Crystal & Space group & Method & Anisotropic Migdal–Eliashberg critical temperature T$_{c}$ calculated with r²SCAN [K] \\
\hline
TaH2 & Fm-3m & anisotropic Eliashberg theory in r²SCAN & 7.7 \\
WH$_{2}$ & Fm-3m & anisotropic Eliashberg theory in r²SCAN & 12.8 \\
SrPtAl3 & I4mm & anisotropic Eliashberg theory in r²SCAN & 0.1 \\
BaPtAl3 & I4mm & anisotropic Eliashberg theory in r²SCAN & 0.9 \\
fluorite-type ScH$_{2}$ & - & anisotropic Eliashberg theory in r²SCAN & 0.0 \\